a vacuum-separated HfO2 (101) slab containing 8 cation planes and constructed from the non-centrosymmetric orthorhombic structure (space group Pca2_1) (polar axis c, with 2 × (F⁻ added on the positive face and O replaced by F on the negative face) per 36 Å² cell) was studied in HSE06 on r²SCAN+rVV10 geometries (remark: not checked against measurements), where its E(parent bulk) − E(monoclinic P21/c bulk) equals 72.4 meV per cation.
Within LDA on r²SCAN+rVV10 geometries, a vacuum-separated Hf0.5Zr0.5O2 (100) slab containing 6 cation planes and constructed from the non-centrosymmetric orthorhombic structure (space group Pca2_1) (polar axis c, Hf and Zr in alternate planes, in-plane lattice relaxed, with areas as cut, bare, faces named by its polarization as cut) (remark: not checked against measurements) is found to have an E(parent bulk) − E(monoclinic P21/c bulk) of 43.3 meV per cation.
Within r²SCAN+rVV10, an isolated slab with 5 metal-atom layers built from bulk non-polar Pbcn ZrO2 in the (100) orientation (indexed on a 5.0 × 5.6 × 5.2 Å cell, bare) (remark: not checked against measurements) is found to have an E(parent bulk) − E(monoclinic P21/c bulk) of 142.5 meV per cation.